Q: What does r2SCAN meta-GGA give for Ni6Pt12Cu (space group R-3)?
A: The field gradient Vzz (Ni) is -3.51 ×10²¹ V/m², the field gradient's asymmetry (Ni) is 0.33, the quadrupole coupling size (Ni) is 13.8 MHz, the highest NQR line (Ni) is 7.00 MHz, the field gradient Vzz (Cu) is -0.85 ×10²¹ V/m² and the field gradient's asymmetry (Cu) is 0.00.

Q: What does r2SCAN meta-GGA give for NaLi6BiO6 (sodium lithium bismuth oxide) (space group R-3m, no. 166)?
A: The mean electron effective mass is 0.53 m_e.

Q: What does r2SCAN meta-GGA give for Zr6Zn5Al (space group Immm)?
A: The states at the Fermi level is 0.54 per eV per atom.

Task: estimate the r²SCAN+SOC result for Bi3O4Cl (space group C2/c).
Answer: valence spin splitting 0.00 meV, valence spin splitting coefficient α 0.00 eV Å, conduction spin splitting 0.00 meV and conduction spin splitting coefficient α 0.00 eV Å